{"formula": "O-deficient orthorhombic Pca2_1 Hf0.5Zr0.5O2 with uncompensated vacancies on 1.56% of the O sites", "case": "unstressed, disorder represented by a single Hf16Zr16O63 quasirandom cell", "xc": "r2SCAN+rVV10", "remark": "not checked against measurements", "average low-frequency dielectric constant at constant strain": 22.9, "⟨ε∞⟩": 5.09, "clamped static relative permittivity along a (long axis)": 20.2, "κ along b (static, fixed strain)": 24.7, "low-frequency dielectric constant along [001], the polar axis, at constant strain": 23.8}
{"formula": "polar orthorhombic (Pca21) ZrO2 with Nd on 6.25% of the cation sites and compensating vacancies on 1.56% of the O sites", "case": "(111) film at 0% biaxial strain, one quasi-random Zr30Nd2O63 cell", "xc": "r2SCAN+rVV10", "remark": "not checked against measurements", "average low-frequency dielectric constant at constant strain": 25.9, "static dielectric constant normal to the film at fixed strain": 25.8, "⟨ε∞⟩": 5.00, "clamped static relative permittivity along a (long axis)": 21.8, "κ along b (static, fixed strain)": 27.0, "low-frequency dielectric constant along [001], the polar axis, at constant strain": 28.9}
{"formula": "Ba-deficient perovskite BaTiO3 with 1 Ba-site vacancy and 2 Ba-site La per 8 f.u.", "case": "most stable arrangement identified, unstressed, Cm (No. 8), pseudo-cubic frame a ≤ b ≤ c, mechanically clamped monodomain at 0 K", "xc": "DFT-LDA", "remark": "the same calculation in r2SCAN+rVV10 missed its lab check; a very soft mode makes the permittivity uncertain along one axis; functionals disagree over twofold along one direction; functionals disagree on how polar it is; the cell is polar, so this may be a frozen ferroelectric's response", "isotropic average of the static dielectric tensor": 1000, "static dielectric constant along a": 510, "static relative permittivity along the b axis": 1240, "total (ionic + electronic) dielectric constant in the c direction": 1240}
{"formula": "P21/c ZrO2 with 6.25% of the cations replaced by Si", "case": "in-plane lattice fixed to the polar phase's (111) plane at -2% biaxial strain, most stable orientation of this phase, one Zr30Si2O64 special quasirandom structure", "xc": "DFT (PBEsol)", "remark": "not checked against measurements; the monoclinic phase is strongly distorted", "average low-frequency dielectric constant at constant strain": 23.4, "low-frequency clamped dielectric constant normal to the film, long axis at about 55° and twofold axis at about 55° to the normal, normal within its acute angle": 20.8, "⟨ε∞⟩": 5.21, "ε_min^S (static, smallest principal value)": 17.6, "ε2^S (static, ε1^S ≤ ε2^S ≤ ε3^S, principal values)": 22.6, "maximum principal static dielectric constant, strain-clamped": 30.0}
{"formula": "TiO2 crystallized in the anatase phase", "case": "epitaxial (112) film at +2% misfit strain, C2/c symmetry, undistorted anatase axes with a ≤ b, single-domain state at 0 K, strain held fixed", "xc": "DFT (PBEsol)", "remark": "the same calculation in r2SCAN+rVV10 missed its lab check", "isotropic average of the static dielectric tensor": 57.9, "through-thickness static relative permittivity": 53.0, "static dielectric constant along a": 71.1, "static relative permittivity along the b axis": 71.1, "total (ionic + electronic) dielectric constant in the c direction": 31.5}
{"formula": "polar orthorhombic (Pca21) Hf0.5Zr0.5O2 with La on 3.12% of the cation sites, Y on 3.12% of the cation sites and compensating vacancies on 1.56% of the O sites", "case": "stress-free, one quasi-random Hf15Zr15LaYO63 cell", "xc": "DFT (PBEsol)", "average low-frequency dielectric constant at constant strain": 24.7, "clamped static relative permittivity along a (long axis)": 21.8, "κ along b (static, fixed strain)": 26.2, "low-frequency dielectric constant along [001], the polar axis, at constant strain": 26.0}
{"formula": "8-formula-unit BaTiO3 perovskite supercell with 4 Sn substituted for Ti", "case": "one quasi-random cell, stress-free, space group Cc, pseudocubic axes a ≤ b ≤ c, single domain at 0 K and fixed strain", "xc": "DFT-LDA", "remark": "the same calculation in r2SCAN+rVV10 missed its lab check; the cell is polar, so this may be a frozen ferroelectric's response", "isotropic average of the static dielectric tensor": 31.0, "static dielectric constant along a": 33.2, "static relative permittivity along the b axis": 29.8, "total (ionic + electronic) dielectric constant in the c direction": 29.8}
{"formula": "anatase TiO2 with 1 Ca for Ti and 2 F for O in 8 formula units", "case": "lowest arrangement found, stress-free, space group P-42m, the ideal anatase cell's axes a ≤ b, single domain at 0 K and fixed strain", "xc": "DFT-LDA", "remark": "the same calculation in r2SCAN+rVV10 missed its lab check", "isotropic average of the static dielectric tensor": 32.6, "static dielectric constant along a": 38.7, "static relative permittivity along the b axis": 38.7, "total (ionic + electronic) dielectric constant in the c direction": 20.5}
{"formula": "monoclinic (P21/c) ZrO2 with Ca on 3.12% of the cation sites and compensating vacancies on 1.56% of the O sites", "case": "clamped to the polar phase's (001) plane at +2% biaxial strain, in its own lowest orientation, one quasi-random Zr31CaO63 cell", "xc": "r2SCAN meta-GGA", "remark": "not checked against measurements", "average low-frequency dielectric constant at constant strain": 19.8, "clamped out-of-plane static permittivity, with the long and twofold axes both in the film plane": 22.2, "⟨ε∞⟩": 4.77, "ε_min^S (static, smallest principal value)": 16.8, "ε2^S (static, ε1^S ≤ ε2^S ≤ ε3^S, principal values)": 20.4, "maximum principal static dielectric constant, strain-clamped": 22.2}
{"formula": "rock-salt MgO with 3 Be for Mg in 16 formula units", "case": "lowest arrangement found, stress-free, space group Cm, pseudocubic axes a ≤ b ≤ c, single domain at 0 K and fixed strain", "xc": "DFT (PBEsol)", "remark": "the same calculation in r2SCAN+rVV10 missed its lab check; r2SCAN+rVV10 misses the rise in permittivity seen in real (Be,Mg)O films", "isotropic average of the static dielectric tensor": 9.66, "static dielectric constant along a": 9.68, "static relative permittivity along the b axis": 9.65, "total (ionic + electronic) dielectric constant in the c direction": 9.65}
{"formula": "polar orthorhombic (Pca21) HfO2 with Sn on 6.25% of the cation sites and uncompensated vacancies on 3.12% of the O sites", "case": "stress-free, one quasi-random Hf30Sn2O62 cell", "xc": "r2SCAN+rVV10", "remark": "not checked against measurements", "average low-frequency dielectric constant at constant strain": 22.0, "⟨ε∞⟩": 4.92, "clamped static relative permittivity along a (long axis)": 19.9, "κ along b (static, fixed strain)": 23.3, "low-frequency dielectric constant along [001], the polar axis, at constant strain": 22.8}
{"formula": "tetragonal polymorph of Hf0.5Zr0.5O2 (P42/nmc) with titanium replacing 6.25% of the host cations", "case": "in-plane lattice fixed to the polar phase's (001) plane at -2% biaxial strain, most stable orientation of this phase, one Hf15Zr15Ti2O64 special quasirandom structure", "xc": "r2SCAN meta-GGA", "remark": "the same calculation in r2SCAN+rVV10 missed its lab check; the tetragonal cell is distorted, and is tetragonal only on average; functionals disagree widely", "average low-frequency dielectric constant at constant strain": 27.5, "zero-frequency out-of-plane permittivity, strain-clamped, with in-plane fourfold axis": 32.2, "ε_min^S (static, smallest principal value)": 20.2, "ε2^S (static, ε1^S ≤ ε2^S ≤ ε3^S, principal values)": 29.2, "maximum principal static dielectric constant, strain-clamped": 33.0}
{"formula": "P21/c-phase Hf0.5Zr0.5O2 with 6.25% of cation sites La, 6.25% of cation sites Al and 3.12% of O sites vacant to compensate charge", "case": "unstressed, disorder represented by a single Hf14Zr14La2Al2O62 quasirandom cell", "xc": "DFT (PBEsol)", "average low-frequency dielectric constant at constant strain": 21.2, "ε_min^S (static, smallest principal value)": 18.6, "ε2^S (static, ε1^S ≤ ε2^S ≤ ε3^S, principal values)": 20.9, "maximum principal static dielectric constant, strain-clamped": 24.2}
{"formula": "monoclinic HfO2, space group P21/c, doped with magnesium (3.12% of cation sites) and containing 1.56% compensating oxygen vacancies", "case": "in-plane lattice fixed to the polar phase's (001) plane at +3% biaxial strain, most stable orientation of this phase, one Hf31MgO63 special quasirandom structure", "xc": "DFT (PBEsol)", "remark": "not checked against measurements", "average low-frequency dielectric constant at constant strain": 18.4, "clamped out-of-plane static permittivity, with the long and twofold axes both in the film plane": 20.2, "⟨ε∞⟩": 4.86, "ε_min^S (static, smallest principal value)": 15.8, "ε2^S (static, ε1^S ≤ ε2^S ≤ ε3^S, principal values)": 19.1, "maximum principal static dielectric constant, strain-clamped": 20.3}
{"formula": "ZrO2 (Pca2₁) doped with Ce at 12.5% of the cation sublattice", "case": "unstressed, disorder represented by a single Zr28Ce4O64 quasirandom cell", "xc": "r2SCAN meta-GGA", "average low-frequency dielectric constant at constant strain": 28.8, "clamped static relative permittivity along a (long axis)": 23.9, "κ along b (static, fixed strain)": 30.1, "low-frequency dielectric constant along [001], the polar axis, at constant strain": 32.4}
{"formula": "monoclinic Hf0.5Zr0.5O2, space group P21/c, doped with gallium (6.25% of cation sites) and containing 1.56% compensating oxygen vacancies", "case": "in-plane lattice fixed to the polar phase's (001) plane at -3% biaxial strain, most stable orientation of this phase, one Hf15Zr15Ga2O63 special quasirandom structure", "xc": "DFT-LDA", "remark": "not checked against measurements", "average low-frequency dielectric constant at constant strain": 17.6, "strain-clamped static relative permittivity normal to the film, longest cell axis out of plane and unique twofold axis in plane": 15.3, "⟨ε∞⟩": 5.14, "ε_min^S (static, smallest principal value)": 15.0, "ε2^S (static, ε1^S ≤ ε2^S ≤ ε3^S, principal values)": 18.2, "maximum principal static dielectric constant, strain-clamped": 19.6}